Simulation summary

Calculations on Y4Al2O in I4/mmm with r2SCAN yield an average partial charge on yttrium by Bader partitioning of 1.49 e, an average partial charge on aluminum by Bader partitioning of -2.21 e and an average partial charge on oxygen by Bader partitioning of -1.54 e.
With r2SCAN, we obtain for Nb₄Ge₂CN in P-3m1 an average partial charge on niobium by Bader partitioning of 1.38 e, an average partial charge on germanium by Bader partitioning of -0.95 e, an average partial charge on carbon by Bader partitioning of -1.86 e and an average partial charge on nitrogen by Bader partitioning of -1.75 e.
With r2SCAN, we obtain for LiMg₂AlS₄ in Pmn2₁ an average partial charge on lithium by Bader partitioning of 0.89 e, an average partial charge on magnesium by Bader partitioning of 1.68 e, an average partial charge on aluminum by Bader partitioning of 2.36 e and an average partial charge on sulfur by Bader partitioning of -1.65 e.
With r2SCAN+rVV10, we obtain for Cs₂NaCl₃ in Cmcm an average partial charge on cesium by Bader partitioning of 0.86 e, an average partial charge on sodium by Bader partitioning of 0.87 e and an average partial charge on chlorine by Bader partitioning of -0.86 e.
With r2SCAN+U+rVV10, we obtain for RbAgCoCl₄ in P2₁/m an average partial charge on rubidium by Bader partitioning of 0.88 e, an average partial charge on silver by Bader partitioning of 0.61 e, an average partial charge on cobalt by Bader partitioning of 1.19 e and an average partial charge on chlorine by Bader partitioning of -0.67 e.
Calculations on 12442-type KCa₂Fe₄As₄F₂ with r2SCAN yield an average partial charge on potassium by Bader partitioning of 0.80 e, an average partial charge on calcium by Bader partitioning of 1.59 e, an average partial charge on iron by Bader partitioning of 0.53 e, an average partial charge on arsenic by Bader partitioning of -1.09 e and an average partial charge on fluorine by Bader partitioning of -0.86 e.
Calculations on LiPd₃Al in Cmcm with r2SCAN yield an average partial charge on lithium by Bader partitioning of 0.84 e, an average partial charge on palladium by Bader partitioning of -0.90 e and an average partial charge on aluminum by Bader partitioning of 1.87 e.
With r2SCAN, we obtain for MgCu₅Ga₇ in Imm2 an average partial charge on magnesium by Bader partitioning of 1.62 e, an average partial charge on copper by Bader partitioning of -0.25 e and an average partial charge on gallium by Bader partitioning of -0.06 e.
Calculations on Mg₂Sc₃TiS₈ in R-3m with r2SCAN yield an average partial charge on magnesium by Bader partitioning of 1.68 e, an average partial charge on scandium by Bader partitioning of 1.90 e, an average partial charge on titanium by Bader partitioning of 1.76 e and an average partial charge on sulfur by Bader partitioning of -1.35 e.
Calculations on K2Li2NpTe4 in C2/m with r2SCAN+rVV10 yield an average partial charge on potassium by Bader partitioning of 0.81 e, an average partial charge on lithium by Bader partitioning of 0.87 e, an average partial charge on neptunium by Bader partitioning of 1.72 e and an average partial charge on tellurium by Bader partitioning of -1.27 e.
With r2SCAN, we obtain for Ag in Im-3m an average partial charge on silver by Bader partitioning of 0.00 e.
With r2SCAN, we obtain for LaZnB₅O₁₀ in P2₁/c an average partial charge on lanthanum by Bader partitioning of 2.28 e, an average partial charge on zinc by Bader partitioning of 1.43 e, an average partial charge on boron by Bader partitioning of 2.43 e and an average partial charge on oxygen by Bader partitioning of -1.59 e.